First-principles data

- alpha-O2Te, interstitial silver (Ag(i)): DD-RSH-CAM (remark: a lower state may be missing; this method missed its lab check) lowest stable charge state q -1 e
- Al7BN8 (Cm), lead substituting for aluminum (Pb(Al)), an ordered alloy, on the 4b site with 4 N neighbours at a mean 1.90 Å: DD-RSH-CAM (remark: spin-orbit coupling matters here, and is left out; the carriers may be the host's own; a charge may not be stable; this method missed its lab check) ε(−1/−3) − Ev 5.47 eV, Ec − ε(−1/−3) 0.43 eV
- TS for B penetration into the Si/Ti-terminated TiSi(210) surface, axes b < c < a, 1.0 B atoms/nm², between its most stable site up to 2.15 Å deep and that 2.15 to 4.3 Å deep: rev-vdW-DF2 perpendicular height of boron measured from the outermost atoms of the clean surface -4.00 Å, d_min(B–Si) 1.98 Å, d_min(B–Ti) 2.01 Å, Bader charge of the boron atom -1.53 e
- SiH3CH3 surface species on tetragonal MoSi2(110) with Mo and Si in the outermost layer: optB88-vdW//rev-vdW-DF2 (remark: the same calculation in rev-vdW-DF2 missed its lab check on binding energies) adsorption Gibbs free energy ΔG_ads(T, p) at T = 200 °C and p = 10 Pa, harmonic approximation -0.10 eV, adsorption Gibbs free energy ΔG_ads(T, p) at T = 300 °C and p = 10 Pa, harmonic approximation 0.14 eV, adsorption Gibbs free energy ΔG_ads(T, p) at T = 400 °C and p = 10 Pa, harmonic approximation 0.38 eV
- HfN (Fm-3m), freestanding 1.8-nm-thick (100)-oriented thin film, 8 atomic layers, 300 K, current along [001]: PBEsol on rescaled r2SCAN geometries (remark: not checked against measurements) ballistic conductance per unit width 21.3 G₀/nm, ballistic conductance per unit area 0.919 ×10¹⁵ S/m², ratio of ballistic conductance per cross-sectional area to that of the bulk 0.853, fraction of bulk conductivity at the same constant scattering time 0.758
- SiO2(101) (α-cristobalite, single SiOH: 4.9 nm⁻²), Cl atom (in C6H18ClInSbSi2; bonded to In; accepting an H bond from O) of the adsorbed product of the step O-InCl2* + Sb(SiMe3)3 → O-InCl(Sb(SiMe3)2)* + SiMe3Cl (earlier: InCl3 monomer binds at O-H and loses Cl as HCl), coverage 0.61 per nm²: r2SCAN on r2SCAN+rVV10 geometries (remark: the product may have lower forms; less sure, as electrons probably drifted into a level that the hole pulls down) Bader charge of Cl with the core hole (hole charge included) 0.07 e, change in adsorbate Bader electron population from the ground state to the core-hole state (overestimates electron transfer) 0.12
- clean Si(001)-(2×1) surface, gain peak (mostly the Si-H stretch of SiH bonded to Ge and two Si) in the infrared difference spectrum (after less before, reacting groups only, field normal to the surface, 20 cm-1 line width) of the step SiH3Cl(g) → SiH2Cl* + H* (at the two atoms of one dimer (bare Si and bare Ge)), 2.4 nm² cell: r2SCAN+rVV10 (remark: not checked against measurements; the product may have lower forms) height-matched single-line IR intensity gained per simulation cell 9.3 km/mol
- amorphous oxide with a metal composition of In:Ga:Zn = 2:3:1, O atom (bonded to 2 Ga and 1 Zn; 3.28 Å from the defect) at an O vacancy (charge 0; the missing O was bonded to 2 In and 1 Ga; nearest metals Ga at 1.5 Å, In at 1.7 Å, In at 2.5 Å, Ga at 2.8 Å and Zn at 3.1 Å): DFT-r2SCAN (remark: such values missed their lab check; a learned potential made the glass) ¹⁷O QCC (C_Q) 5.63 MHz, ηQ 0.33
- the gas-phase dissociative ionization e⁻ + BMe3(NHMe2) → BMe2(NHMe2) + CH3⁺ + 2 e⁻: r2SCAN-D4//ωB97X-D3(BJ) (remark: not checked against measurements) thermodynamic threshold energy at 0 K 13.85 eV
- initially bare tetragonal SrTiO3(001), TiO2-ended, after adsorbing 14.9 HCl per nm², 1.21 nm² cell: r2SCAN+rVV10 (remark: a rebuilt layer, which a real surface needn't reach) initial mean Bader charge on lifted surface Ti with 2 bonds to added Cl 2.29 e, mean q_Bader(Ti) after modification, lifted surface Ti bonded to 2 added Cl atoms 2.25 e, average length of the intact Ti–O back bonds before surface modification (lifted surface Ti bonded to 2 added Cl) 1.929 Å, mean d(Ti–O) of intact back bonds after modification (lifted surface Ti bearing 2 added Cl) 1.943 Å
- wurtzite AlN with Sr on 12.5% of the cation sites and Sn on 12.5% of the cation sites, stress-free, one quasi-random Al36Sr6Sn6N48 cell, lowest unconstrained path found for polarization reversal in 48 formula units: HSE06 on r2SCAN+rVV10 geometries calculated band gap (at the transition state) 2.0 eV
- elementary step CF3C(O)CC(CF3)O* → CF2C(O)CC(CF3)O* + F* on the Al/Cu-terminated η2-CuAl(001) surface, with cell axes ordered b < c < a: harmonic transition-state theory on optB88-vdW//rev-vdW-DF2 (remark: the same calculation in rev-vdW-DF2 missed its lab check on barriers) log10 k_fwd (s⁻¹) at 200 °C 11.1, log10 k_fwd (s⁻¹) at 300 °C 11.4, log10 k_fwd (s⁻¹) at 400 °C 11.5, base-10 logarithm of the per-site reverse rate constant in s⁻¹ at 300 °C and unit coverages -6.9
- IrO2 (P42/mnm), dissolved Os, rich limits set by the pure elements or spontaneous vacancies, ignoring other compounds: DFT-r2SCAN (remark: not checked against measurements; this route is in doubt) activation energy for interstitial diffusion at equilibrium under Ir-rich conditions, referenced to the most stable site 6.53 eV, activation energy for interstitial diffusion at equilibrium under O-rich conditions, referenced to the most stable site 9.39 eV
- H atom on Cp-precovered (3.0 nm⁻²) Al/Sc-terminated Al3Sc(111), 2.03 nm² cell: r2SCAN+rVV10//rev-vdW-DF2 (remark: the same calculation in rev-vdW-DF2 missed its lab check on clean surfaces; the surface itself rearranges; may include a further rebuilding of the surface) H2(g)-referenced formation energy -0.38 eV
- AlN (0001) face with adsorbed fluorine (F/top-layer Al atomic ratio = 0.75), B atom (bonded to 3 Cl, and to F of the surface) of intact adsorbed BCl3, coverage 1.00 per nm²: r2SCAN on r2SCAN+rVV10 geometries (remark: the slab has an unscreened polarization field; a bond of the surface opens) ground-state Bader charge of B 2.14 e, Bader charge of B with the core hole (hole charge included) 0.95 e, change in adsorbate Bader electron population from the ground state to the core-hole state (overestimates electron transfer) 0.35
- prereaction complex for the ligand exchange RhF6(g) + BCl3(g) → RhClF5(g) + BCl2F(g), quartet: r2SCAN-D4//ωB97X-D3(BJ) (remark: not checked against measurements) H_rel (298 K, separated reactants as zero) -36.1 kJ/mol
- hydroxylated hexagonal La2O3(0001) (10.0 OH/nm²), C atom (in C4H10AlO; bonded to 3 H and C; one of 2 alike) of the adsorbed product of the step O-H* + AlMe2(OiPr) → O-AlMe(OiPr)* + CH4, coverage 0.83 per nm²: r2SCAN on r2SCAN+rVV10 geometries (remark: one of several forms of this termination; the surface is metastable, as it has a lower form; the product may have lower forms; a little less sure, as it converged slowly) Bader charge of C with the core hole (hole charge included) -1.10 e, change in adsorbate Bader electron population from the ground state to the core-hole state (overestimates electron transfer) 0.08
- beta-Ga2O3 (C2/m), Li on Ga's site next to N on O's site, charge +2, at a 3-fold site of O and a 4-fold site of Ga, C1 symmetry, local vibrational mode: the 2nd highest of 3, an asymmetric O-N-O stretch: DFT-r2SCAN fraction of the mode's kinetic energy localized on the defect's N atom 0.63, squared amplitude of the normalised mass-weighted eigenvector on one O atom at a distance of 1.35 Å from the defect N 0.18, squared amplitude of the normalised mass-weighted eigenvector on one O atom at a distance of 1.34 Å from the defect N 0.12
- H-terminated Ge(001)-(2×1) with one monolayer of Si on top, bare only at the reaction site, reaction Cl* + H* → HCl(g) (recombinative desorption) at the two atoms of one dimer (Si-Cl and Si-H), 2.56 nm² cell: r2SCAN+rVV10 (remark: not checked against measurements) ΔE to the non-interacting products (reaction energy) 3.01 eV
- transition state for diffusion of F into the Al-terminated θ-CuAl2(001) surface, the most weakly bound atom of an adsorbed layer of 5.5 F atoms/nm² (4 per cell), with the others left on the surface, between its most stable site up to 2.15 Å deep and that 2.15 to 5 Å deep: rev-vdW-DF2 perpendicular height of fluorine measured from the outermost atoms of the clean surface -0.33 Å, d_min(F–Al) 1.90 Å, distance from F to its nearest F neighbor in the adlayer 2.69 Å, Bader charge of the fluorine atom -1.08 e
- rearranged form of bare monoclinic HfO2(001), then modified (added HCl: 8.5 per nm²), recoil ejection of HCl from the surface, kick along the outward normal to the group HCl as a whole, which has no covalent bonds to the surface and whose Cl is outermost, 1.06 nm² cell at 0 K: RPBE on r2SCAN geometries (remark: not checked against measurements) unrelaxed binding energy of HCl (cost of removal as a neutral unit, all atoms fixed) -0.01 eV
- zinc-blende GaP (F-43m), Sb on Ga's site, net spin 0 μB at charge 0 and 1 μB at charge -1: DFT-r2SCAN (remark: one charge would lose its carrier to a band; from an extrapolated curve; such values missed their lab check) structural relaxation energy of the q = -1 state from the atomic positions of the q = 0 state 0.24 eV, dimensionless Huang–Rhys coupling constant S for the defect relaxing in charge state -1 from its charge 0 geometry 25
- diamond(111):H, one H on each outermost C, etch step (*C)3CH + F(g) → (*C)3C• + HF(g) (F• taking H), 0.88 nm² cell: HSE06-D3(BJ)//r2SCAN+rVV10 with a CCSD(T) cluster correction (remark: this method missed its lab check on barriers; no saddle was found; semilocal DFT tends to lower or remove radicals' barriers) overall barrier including desorption (largest rise from any state to a later one) 0.34 eV
- H2 on O-precovered Rh(211) (7.5 O/nm²), 1.07 nm² cell: RPBE//rev-vdW-DF2 (remark: the same calculation in rev-vdW-DF2 missed its lab check on clean surfaces) energy of adsorption (negative = exothermic) -0.07 eV